With DFT-LDA, we obtain for BaNiS2 (No. 129) an enthalpy of formation of -1.48 eV per atom.
Calculations on TiNbCN (No. 160) with GGA-PBE yield a unit cell dimension a of 3.089 Å, a c lattice constant of 15.26 Å, a density of 6.592 g/cc, a nearest-neighbor distance averaged over all atoms of 2.165 Å and a shortest nearest-neighbor distance of 2.135 Å.
With GGA-PBE, we obtain for MgPb4SnS6 (No. 10) a shortest nearest-neighbor distance of 2.706 Å.
With DFT-LDA, we obtain for the (10-11) face of Ta2VN3 (No. 189) (4.8 Å thin film) a conduction band minimum below the vacuum level of 4.28 eV.